First-principles data

Compound; Space group; Theory; Total magnetic moment per atom [μB per atom]; expt.
La2FeScO6; P4/mmm; DFT-r2SCAN; 0.41; -
ScTiO₃; #161; DFT-PBE; 0.17; -
Fe₂BiTiO₆; #146; rSCAN; 0.00; -
MnTiSi; #62; DFT-PBE; 0.47; -
Fe₂AsBr; #187; rev-vdW-DF2; 0.91; -
BaLuMn2O6; Cmmm; PBE+U; 0.70; -
VWO₄; #31; BLYP; 0.29; -
lanthanum iron oxide; #221; DFT-PBE; 0.60; LaFeO3 (orthorhombic perovskite, Pnma): saturation moment per atom = 0.0088 μB (single crystal, in a saturating field, weak ferromagnetic moment of canted antiferromagnet)